First-principles data

formula  space group  method  result  observed
Li4Pm3TmTe8  R-3m  r2SCAN+rVV10 shifted to the HSE06 gap  RI at 589 nm (polarization ⊥ c) 3.35; n (E ∥ c, λ = 589 nm) 3.08  -
Mg2Al4Si5O18  P1  r2SCAN shifted to the HSE06 gap  n (λ = 589 nm, E nearly ⊥ bc) 1.51; index of refraction at 10° to the b-axis for a wavelength of 589 nm 1.52; refractive index at 589 nm nearly normal to the ab plane 1.52  -
Sr2CaRhO6  P2_1/c  r2SCAN shifted to the HSE06 gap  refractive index n at 23° from [100] (λ = 589 nm) 2.82; n(589 nm) at 12° from c 2.95; b-axis refractive index at 589 nm 3.09  -
NaAcTc2O8  I-4  r2SCAN shifted to the HSE06 gap  RI at 589 nm (polarization ⊥ c) 1.88; n (E ∥ c, λ = 589 nm) 2.17  -
C4H14N2O6S2Zn  C2/c  r2SCAN+rVV10 shifted to the HSE06 gap  refractive index n at 39° from [100] (λ = 589 nm) 1.57; b-axis refractive index at 589 nm 1.62; n(589 nm) at 22° from c 1.62  -
C3H7N11O2  Cc  r2SCAN+rVV10 shifted to the HSE06 gap  b-axis refractive index at 589 nm 1.75; n(589 nm) at 27° from c 1.94; refractive index n at 46° from [100] (λ = 589 nm) 2.62  -
SrCaMn2O6  Cmmm  r2SCAN+U shifted to the HSE06 gap  a-axis refractive index at 589 nm 2.93; b-axis refractive index at 589 nm 3.09; n (E ∥ c, λ = 589 nm) 2.94  -
BiSbTe3  R3m  r2SCAN+rVV10 shifted to the HSE06 gap  RI at 589 nm (polarization ⊥ c) 6.34; n (E ∥ c, λ = 589 nm) 8.18  -
AcSbOS2  P4/nmm  r2SCAN+rVV10 shifted to the HSE06 gap  RI at 589 nm (polarization ⊥ c) 2.37; n (E ∥ c, λ = 589 nm) 3.09  -
Na6Sr3P4S16  R3m  r2SCAN shifted to the HSE06 gap  RI at 589 nm (polarization ⊥ c) 2.16; n (E ∥ c, λ = 589 nm) 2.14  -
BaBi2Nb2O9  I4/mmm  r2SCAN shifted to the HSE06 gap  RI at 589 nm (polarization ⊥ c) 2.44; n (E ∥ c, λ = 589 nm) 2.39  -
Rb2AsH  Cmcm  r2SCAN+rVV10 shifted to the HSE06 gap  a-axis refractive index at 589 nm 2.47; b-axis refractive index at 589 nm 1.95; n (E ∥ c, λ = 589 nm) 2.47  -
Ca2AgSbSe4  P2/m  r2SCAN+rVV10 shifted to the HSE06 gap  refractive index at 589 nm normal to the bc plane 3.44; b-axis refractive index at 589 nm 3.60; n (E ∥ c, λ = 589 nm) 3.71  -
C16H16CdN6O8  P-1  r2SCAN+rVV10 shifted to the HSE06 gap  refractive index n at 8° from [100] (λ = 589 nm) 1.64; n(589 nm) at 23° from c 1.86; index of refraction at 37° to the b-axis for a wavelength of 589 nm 1.90  -
portlandite (calcium hydroxide)  -  r2SCAN+rVV10 shifted to the HSE06 gap  RI at 589 nm (polarization ⊥ c) 1.61; n (E ∥ c, λ = 589 nm) 1.59  refractive index 1.575 (portlandite, at 589 nm, in the basal plane), refractive index 1.545 (single crystal, at 589 nm, along c)
Li2YAcTe4  P2/m  r2SCAN+rVV10 shifted to the HSE06 gap  refractive index at 589 nm normal to the bc plane 2.95; b-axis refractive index at 589 nm 3.07; n (E ∥ c, λ = 589 nm) 3.09  -
Ba2CeBe2P4  C2/m  r2SCAN shifted to the HSE06 gap  b-axis refractive index at 589 nm 3.29; n (E ∥ c, λ = 589 nm) 3.22; refractive index at 589 nm normal to the bc plane 3.66  -
Cs2La2TeS3  P3m1  r2SCAN+rVV10 shifted to the HSE06 gap  RI at 589 nm (polarization ⊥ c) 2.47; n (E ∥ c, λ = 589 nm) 2.33  -
RaNi2(AsO4)2  R-3  r2SCAN+U shifted to the HSE06 gap  RI at 589 nm (polarization ⊥ c) 1.86; n (E ∥ c, λ = 589 nm) 1.84  -
Cs3Tb2YSe6  C2/m  r2SCAN+rVV10 shifted to the HSE06 gap  index of refraction at 589 nm for light polarized perpendicular to the ab-plane 2.36; a-axis refractive index at 589 nm 2.45; b-axis refractive index at 589 nm 2.45  -
Cs4AgBr2Cl  P2/m  r2SCAN+rVV10 shifted to the HSE06 gap  refractive index n at 16° from [100] (λ = 589 nm) 1.91; n(589 nm) at 35° from c 1.92; b-axis refractive index at 589 nm 2.00  -
Ca3SiP4  Pnma  r2SCAN shifted to the HSE06 gap  a-axis refractive index at 589 nm 4.03; b-axis refractive index at 589 nm 4.77; n (E ∥ c, λ = 589 nm) 3.73  -
CaMnAs2O7  P2_1/c  r2SCAN+U shifted to the HSE06 gap  n(589 nm) at 39° from c 1.73; refractive index n at 16° from [100] (λ = 589 nm) 1.77; b-axis refractive index at 589 nm 1.78  -
C16H24MgN2O8  P-1  r2SCAN+rVV10 shifted to the HSE06 gap  n(589 nm) at 49° from c 1.49; index of refraction at 29° to the b-axis for a wavelength of 589 nm 1.77; refractive index n at 44° from [100] (λ = 589 nm) 1.77  -